First-principles data

compound, symmetry, system, functional, remark, result
Si₄O₅N₂/Si(001) interface, -, Si atom (bonded to 2 O at 1.65 to 1.68 Å and 2 Si at 2.42 to 2.61 Å; 2.5 Å from the defect's centre; 0.1 Å into the Si from the interface) at a Si vacancy (charge -1; spin moment 1 μB; 1.8 Å into the Si from the interface) in a stack, HSE06 ΔSCF, atoms' shifts narrowly missed their lab check; one small model of the interface; the mean of any spin-split line; the frozen core made Si's shifts 12% too large in test molecules, Si 2p core-level shift relative to the mean binding energy inside defect-free Si 2.15 eV
ZnInGaO4, R3m, "S on O's site, on the 3a site with 1 Ga + 3 Zn neighbours at a mean 1.98 Å, with the pure elements as reservoirs", HSE, not checked against measurements, defect formation enthalpy with the Fermi energy at midgap 2.58 eV; lowest-formation-energy charge state at midgap 0.00 e; ΔEf(q = 0) with the Fermi energy at the VBM 2.58 eV
near-interface carbon interstitial in SiO₂/4H-SiC(112̄0), -, "amorphous SiO₂ side of interface 1, depth 4.7 Å, bound to 2 O and 1 Si in the +2 charge state, 1 O and 2 Si in the -2 state", HSE, one site in one model, "total spin magnetic moment (q = -1) 1 μ_B; shortest bond length of the C atom, to O, charge state -1 1.355 Å; q_IAO(C), charge state -1 -0.47 e; largest Hirshfeld atomic magnetic moment, on C, in charge state -1 0.58 μ_B"
free-standing (0001) film of 10 cation layers cut from layered hexagonal (P63/mmc) GaN, -, "indices in the a, b, c = 3.3, 3.3, 4.7 Å setting, adsorbate-free", r²SCAN+rVV10, not checked against measurements, average cation Bader charge in cation layer 1 from the surface (averaged over both surfaces) 1.62 e; average cation Bader charge in cation layer 2 from the surface (averaged over both surfaces) 1.67 e; average cation Bader charge in cation layer 3 from the surface (averaged over both surfaces) 1.67 e; average cation Bader charge in cation layer 4 from the surface (averaged over both surfaces) 1.67 e; average cation Bader charge in cation layer 5 from the surface (averaged over both surfaces) 1.67 e